DFT results

Calculations on MgAg₂SiS₄ (No. 121) with HSE06 yield a valence-band Nv*K* at the HSE06 level of 3.3, a HSE06 hole effective mass along the lightest direction of 0.91 mₑ, a HSE06 hole effective mass along the heaviest direction of 22.92 mₑ, a minimum same-k energy spacing between the topmost valence band and the next near the valence band maximum in HSE06 of 0.03 eV, an assured hole complexity factor calculated with the HSE06 hybrid functional of 2.1 and an assured HSE06 hole DOS effective mass of 2.52 mₑ.

With HSE06, we obtain for ordered CdTe₀.₇₅Se₀.₂₅ (No. 215) a valence-band Nv*K* at the HSE06 level of 1.9, a HSE06 hole effective mass along the lightest direction of 0.57 mₑ, a HSE06 hole effective mass along the heaviest direction of 0.57 mₑ, a minimum same-k energy spacing between the topmost valence band and the next near the valence band maximum in HSE06 of 0.00 eV, an assured hole complexity factor calculated with the HSE06 hybrid functional of 1.9 and an assured HSE06 hole DOS effective mass of 0.86 mₑ.

With HSE06, we obtain for SnAg₂Se₂S (No. 36) a valence-band Nv*K* at the HSE06 level of 1.8, a HSE06 hole effective mass along the lightest direction of 1.07 mₑ, a HSE06 hole effective mass along the heaviest direction of 1.85 mₑ, a minimum same-k energy spacing between the topmost valence band and the next near the valence band maximum in HSE06 of 0.08 eV, an assured hole complexity factor calculated with the HSE06 hybrid functional of 1.3 and an assured HSE06 hole DOS effective mass of 1.36 mₑ.

Calculations on HgAg₂SiSeS₃ (No. 8) with HSE06 yield a valence-band Nv*K* at the HSE06 level of 3.3, a HSE06 hole effective mass along the lightest direction of 0.53 mₑ, a HSE06 hole effective mass along the heaviest direction of 12.98 mₑ, a minimum same-k energy spacing between the topmost valence band and the next near the valence band maximum in HSE06 of 0.06 eV, an assured hole complexity factor calculated with the HSE06 hybrid functional of 2.5 and an assured HSE06 hole DOS effective mass of 1.81 mₑ.

With HSE06, we obtain for BeGeP₂ (No. 122) a valence-band Nv*K* at the HSE06 level of 1.7, a HSE06 hole effective mass along the lightest direction of 0.43 mₑ, a HSE06 hole effective mass along the heaviest direction of 0.47 mₑ, a minimum same-k energy spacing between the topmost valence band and the next near the valence band maximum in HSE06 of 0.02 eV, an assured hole complexity factor calculated with the HSE06 hybrid functional of 1.7 and an assured HSE06 hole DOS effective mass of 0.63 mₑ.

With HSE06, we obtain for SnHgAg₂Te₂Se₂ (No. 5) a valence-band Nv*K* at the HSE06 level of 1.1, a HSE06 hole effective mass along the lightest direction of 0.41 mₑ, a HSE06 hole effective mass along the heaviest direction of 0.73 mₑ, a minimum same-k energy spacing between the topmost valence band and the next near the valence band maximum in HSE06 of 0.06 eV, an assured hole complexity factor calculated with the HSE06 hybrid functional of 1.1 and an assured HSE06 hole DOS effective mass of 0.55 mₑ.

With HSE06, we obtain for GaInAg₂Te₂Se₂ (No. 5) a valence-band Nv*K* at the HSE06 level of 0.9, a HSE06 hole effective mass along the lightest direction of 0.52 mₑ, a HSE06 hole effective mass along the heaviest direction of 0.75 mₑ, a minimum same-k energy spacing between the topmost valence band and the next near the valence band maximum in HSE06 of 0.05 eV, an assured hole complexity factor calculated with the HSE06 hybrid functional of 0.9 and an assured HSE06 hole DOS effective mass of 0.55 mₑ.

With HSE06, we obtain for sulvanite-type NbCu₃Se₄ a valence-band Nv*K* at the HSE06 level of 2.0, a HSE06 hole effective mass along the lightest direction of 0.73 mₑ, a HSE06 hole effective mass along the heaviest direction of 0.73 mₑ, a minimum same-k energy spacing between the topmost valence band and the next near the valence band maximum in HSE06 of 0.00 eV, an assured hole complexity factor calculated with the HSE06 hybrid functional of 2.0 and an assured HSE06 hole DOS effective mass of 1.17 mₑ.

Calculations on Ag2MgSnTe4 (I-42m) with HSE06 yield a valence-band Nv*K* at the HSE06 level of 0.7, a HSE06 hole effective mass along the lightest direction of 0.48 mₑ, a HSE06 hole effective mass along the heaviest direction of 0.61 mₑ, a minimum same-k energy spacing between the topmost valence band and the next near the valence band maximum in HSE06 of 0.08 eV, an assured hole complexity factor calculated with the HSE06 hybrid functional of 0.7 and an assured HSE06 hole DOS effective mass of 0.41 mₑ.

With HSE06, we obtain for ordered In₀.₈₇₅Al₀.₁₂₅Sb (No. 216) a valence-band Nv*K* at the HSE06 level of 1.8, a HSE06 hole effective mass along the lightest direction of 0.35 mₑ, a HSE06 hole effective mass along the heaviest direction of 0.35 mₑ, a minimum same-k energy spacing between the topmost valence band and the next near the valence band maximum in HSE06 of 0.00 eV, an assured hole complexity factor calculated with the HSE06 hybrid functional of 1.8 and an assured HSE06 hole DOS effective mass of 0.52 mₑ.

With HSE06, we obtain for Zn₂HgTe₂S (No. 36) a valence-band Nv*K* at the HSE06 level of 1.0, a HSE06 hole effective mass along the lightest direction of 0.29 mₑ, a HSE06 hole effective mass along the heaviest direction of 1.34 mₑ, a minimum same-k energy spacing between the topmost valence band and the next near the valence band maximum in HSE06 of 0.12 eV, an assured hole complexity factor calculated with the HSE06 hybrid functional of 1.0 and an assured HSE06 hole DOS effective mass of 0.41 mₑ.

Calculations on kurgantaite SrCaB₅O₉Cl·H₂O with HSE06 yield a valence-band Nv*K* at the HSE06 level of 1.9, a HSE06 hole effective mass along the lightest direction of 1.83 mₑ, a HSE06 hole effective mass along the heaviest direction of 44.3 mₑ, a minimum same-k energy spacing between the topmost valence band and the next near the valence band maximum in HSE06 of 0.19 eV, an assured hole complexity factor calculated with the HSE06 hybrid functional of 1.8 and an assured HSE06 hole DOS effective mass of 4.43 mₑ.

With HSE06, we obtain for Zn4Te3S (Pmm2) a valence-band Nv*K* at the HSE06 level of 1.3, a HSE06 hole effective mass along the lightest direction of 0.17 mₑ, a HSE06 hole effective mass along the heaviest direction of 1.67 mₑ, a minimum same-k energy spacing between the topmost valence band and the next near the valence band maximum in HSE06 of 0.18 eV, an assured hole complexity factor calculated with the HSE06 hybrid functional of 1.3 and an assured HSE06 hole DOS effective mass of 0.45 mₑ.

With HSE06, we obtain for Cd₃Cu₂P₁₀ (No. 160) a valence-band Nv*K* at the HSE06 level of 5.1, a HSE06 hole effective mass along the lightest direction of 0.32 mₑ, a HSE06 hole effective mass along the heaviest direction of 0.66 mₑ, a minimum same-k energy spacing between the topmost valence band and the next near the valence band maximum in HSE06 of 0.73 eV, an assured hole complexity factor calculated with the HSE06 hybrid functional of 5.1 and an assured HSE06 hole DOS effective mass of 1.45 mₑ.

Calculations on stannite SnZnAg₂S₄ with HSE06 yield a valence-band Nv*K* at the HSE06 level of 2.0, a HSE06 hole effective mass along the lightest direction of 0.76 mₑ, a HSE06 hole effective mass along the heaviest direction of 0.90 mₑ, a minimum same-k energy spacing between the topmost valence band and the next near the valence band maximum in HSE06 of 0.02 eV, an assured hole complexity factor calculated with the HSE06 hybrid functional of 2.0 and an assured HSE06 hole DOS effective mass of 1.33 mₑ.

Calculations on MgCd2ZnSe4 (I-4) with HSE06 yield a valence-band Nv*K* at the HSE06 level of 1.7, a HSE06 hole effective mass along the lightest direction of 0.84 mₑ, a HSE06 hole effective mass along the heaviest direction of 0.84 mₑ, a minimum same-k energy spacing between the topmost valence band and the next near the valence band maximum in HSE06 of 0.01 eV, an assured hole complexity factor calculated with the HSE06 hybrid functional of 1.7 and an assured HSE06 hole DOS effective mass of 1.18 mₑ.

Calculations on Cd₂Ge₂AsP₃ (No. 5) with HSE06 yield a valence-band Nv*K* at the HSE06 level of 1.1, a HSE06 hole effective mass along the lightest direction of 0.18 mₑ, a HSE06 hole effective mass along the heaviest direction of 0.51 mₑ, a minimum same-k energy spacing between the topmost valence band and the next near the valence band maximum in HSE06 of 0.17 eV, an assured hole complexity factor calculated with the HSE06 hybrid functional of 1.1 and an assured HSE06 hole DOS effective mass of 0.32 mₑ.

With HSE06, we obtain for spinel Sn₃N₄ a valence-band Nv*K* at the HSE06 level of 23.5, a HSE06 hole effective mass along the lightest direction of 2.11 mₑ, a HSE06 hole effective mass along the heaviest direction of 2.11 mₑ, a minimum same-k energy spacing between the topmost valence band and the next near the valence band maximum in HSE06 of 0.00 eV, an assured hole complexity factor calculated with the HSE06 hybrid functional of 3.5 and an assured HSE06 hole DOS effective mass of 5.46 mₑ.

With HSE06, we obtain for BeCu₂GeTe₄ (No. 82) a valence-band Nv*K* at the HSE06 level of 1.2, a HSE06 hole effective mass along the lightest direction of 0.34 mₑ, a HSE06 hole effective mass along the heaviest direction of 0.39 mₑ, a minimum same-k energy spacing between the topmost valence band and the next near the valence band maximum in HSE06 of 0.03 eV, an assured hole complexity factor calculated with the HSE06 hybrid functional of 1.2 and an assured HSE06 hole DOS effective mass of 0.43 mₑ.

Calculations on ZnAs (No. 61) with HSE06 yield a valence-band Nv*K* at the HSE06 level of 2.3, a HSE06 hole effective mass along the lightest direction of 0.20 mₑ, a HSE06 hole effective mass along the heaviest direction of 0.63 mₑ, a minimum same-k energy spacing between the topmost valence band and the next near the valence band maximum in HSE06 of 0.00 eV, an assured hole complexity factor calculated with the HSE06 hybrid functional of 2.3 and an assured HSE06 hole DOS effective mass of 0.55 mₑ.

With HSE06, we obtain for PtAsP (No. 198) a valence-band Nv*K* at the HSE06 level of 7.6, a HSE06 hole effective mass along the lightest direction of 0.22 mₑ, a HSE06 hole effective mass along the heaviest direction of 0.22 mₑ, a minimum same-k energy spacing between the topmost valence band and the next near the valence band maximum in HSE06 of 0.60 eV, an assured hole complexity factor calculated with the HSE06 hybrid functional of 7.6 and an assured HSE06 hole DOS effective mass of 0.87 mₑ.

With HSE06, we obtain for ordered GaAs₀.₂₅P₀.₇₅ (No. 215) a valence-band Nv*K* at the HSE06 level of 2.1, a HSE06 hole effective mass along the lightest direction of 0.45 mₑ, a HSE06 hole effective mass along the heaviest direction of 0.45 mₑ, a minimum same-k energy spacing between the topmost valence band and the next near the valence band maximum in HSE06 of 0.00 eV, an assured hole complexity factor calculated with the HSE06 hybrid functional of 2.1 and an assured HSE06 hole DOS effective mass of 0.74 mₑ.

Calculations on rock-salt CaTe (Fm-3m) with HSE06 yield a valence-band Nv*K* at the HSE06 level of 1.7, a HSE06 hole effective mass along the lightest direction of 0.47 mₑ, a HSE06 hole effective mass along the heaviest direction of 0.47 mₑ, a minimum same-k energy spacing between the topmost valence band and the next near the valence band maximum in HSE06 of 0.00 eV, an assured hole complexity factor calculated with the HSE06 hybrid functional of 1.7 and an assured HSE06 hole DOS effective mass of 0.67 mₑ.

Calculations on sulvanite NbCu₃S₄ (No. 215) with HSE06 yield a valence-band Nv*K* at the HSE06 level of 1.5, a HSE06 hole effective mass along the lightest direction of 0.95 mₑ, a HSE06 hole effective mass along the heaviest direction of 0.95 mₑ, a minimum same-k energy spacing between the topmost valence band and the next near the valence band maximum in HSE06 of 0.03 eV, an assured hole complexity factor calculated with the HSE06 hybrid functional of 1.5 and an assured HSE06 hole DOS effective mass of 1.25 mₑ.

Calculations on AlMg₂AgTe₄ (No. 121) with HSE06 yield a valence-band Nv*K* at the HSE06 level of 0.8, a HSE06 hole effective mass along the lightest direction of 0.66 mₑ, a HSE06 hole effective mass along the heaviest direction of 0.95 mₑ, a minimum same-k energy spacing between the topmost valence band and the next near the valence band maximum in HSE06 of 0.05 eV, an assured hole complexity factor calculated with the HSE06 hybrid functional of 0.8 and an assured HSE06 hole DOS effective mass of 0.74 mₑ.

With HSE06, we obtain for B₄C (No. 8) a valence-band Nv*K* at the HSE06 level of 1.2, a HSE06 hole effective mass along the lightest direction of 0.36 mₑ, a HSE06 hole effective mass along the heaviest direction of 1.27 mₑ, a minimum same-k energy spacing between the topmost valence band and the next near the valence band maximum in HSE06 of 1.27 eV, an assured hole complexity factor calculated with the HSE06 hybrid functional of 1.2 and an assured HSE06 hole DOS effective mass of 0.62 mₑ.

Calculations on Ga₂SiS (No. 122) with HSE06 yield a valence-band Nv*K* at the HSE06 level of 5.8, a HSE06 hole effective mass along the lightest direction of 0.74 mₑ, a HSE06 hole effective mass along the heaviest direction of 0.81 mₑ, a minimum same-k energy spacing between the topmost valence band and the next near the valence band maximum in HSE06 of 0.02 eV, an assured hole complexity factor calculated with the HSE06 hybrid functional of 3.0 and an assured HSE06 hole DOS effective mass of 1.94 mₑ.

Calculations on Al₃CuP₂Se₂ (No. 115) with HSE06 yield a valence-band Nv*K* at the HSE06 level of 1.3, a HSE06 hole effective mass along the lightest direction of 0.89 mₑ, a HSE06 hole effective mass along the heaviest direction of 1.84 mₑ, a minimum same-k energy spacing between the topmost valence band and the next near the valence band maximum in HSE06 of 0.04 eV, an assured hole complexity factor calculated with the HSE06 hybrid functional of 1.3 and an assured HSE06 hole DOS effective mass of 1.30 mₑ.

With HSE06, we obtain for Zn₂MgS₃ (No. 36) a valence-band Nv*K* at the HSE06 level of 1.4, a HSE06 hole effective mass along the lightest direction of 1.32 mₑ, a HSE06 hole effective mass along the heaviest direction of 1.52 mₑ, a minimum same-k energy spacing between the topmost valence band and the next near the valence band maximum in HSE06 of 0.01 eV, an assured hole complexity factor calculated with the HSE06 hybrid functional of 1.4 and an assured HSE06 hole DOS effective mass of 1.73 mₑ.

Calculations on chalcopyrite CuAlSe2 (I-42d) with HSE06 yield a valence-band Nv*K* at the HSE06 level of 0.9, a HSE06 hole effective mass along the lightest direction of 0.62 mₑ, a HSE06 hole effective mass along the heaviest direction of 0.98 mₑ, a minimum same-k energy spacing between the topmost valence band and the next near the valence band maximum in HSE06 of 0.11 eV, an assured hole complexity factor calculated with the HSE06 hybrid functional of 0.9 and an assured HSE06 hole DOS effective mass of 0.76 mₑ.

Calculations on Pb2TeS (R-3m) with HSE06 yield a valence-band Nv*K* at the HSE06 level of 1.0, a HSE06 hole effective mass along the lightest direction of 0.06 mₑ, a HSE06 hole effective mass along the heaviest direction of 0.19 mₑ, a minimum same-k energy spacing between the topmost valence band and the next near the valence band maximum in HSE06 of 0.66 eV, an assured hole complexity factor calculated with the HSE06 hybrid functional of 0.9 and an assured HSE06 hole DOS effective mass of 0.08 mₑ.

With HSE06, we obtain for ZnSnSbP (Cc) a valence-band Nv*K* at the HSE06 level of 1.5, a HSE06 hole effective mass along the lightest direction of 0.10 mₑ, a HSE06 hole effective mass along the heaviest direction of 1.10 mₑ, a minimum same-k energy spacing between the topmost valence band and the next near the valence band maximum in HSE06 of 0.10 eV, an assured hole complexity factor calculated with the HSE06 hybrid functional of 1.5 and an assured HSE06 hole DOS effective mass of 0.29 mₑ.